LAK ΔSCF on r²SCAN geometries run on InGaZnO₄ (amorphous), Zn atom (neighbours O at 1.91, 1.97 and 2.03 Å; H at 1.67 Å; nearest metal Ga at 3.08 Å; 1.58 Å from the defect) at an O vacancy holding one H (charge -1; as H on metal; the missing O was bonded to 2 In, 1 Ga and 1 Zn; nearest metals Zn at 1.6 Å, Ga at 2.2 Å, In at 2.4 Å, Ga at 3.1 Å and In at 3.3 Å) (remark: not checked against measurements; a learned potential made the glass; metals trap two of the electrons, and in HSE06 such forms are almost never as stable as charge +1; without the cell's charged background, about 0.2 eV higher per unit of positive charge) finished: Zn 2p XPS binding energy shift vs. the mean over Zn atoms in the defect-free film = -0.16 eV